DFT results

formula	space group	case	theory	result
Cu3PtO6	R3	at 600 K	DFT-r2SCAN	cubic forces at classical thermal displacements percent of harmonic 22; four phonon percent of heat carrying phonons scattering 8; tunnelling percent of conductivity 10
intermetallic Ca3Mg4Ga4	Immm, orthorhombic	-	DFT-r2SCAN	superconducting temperature at other mu star (0.10) 0.86 K; superconducting temperature at other mu star (0.16) 0.16 K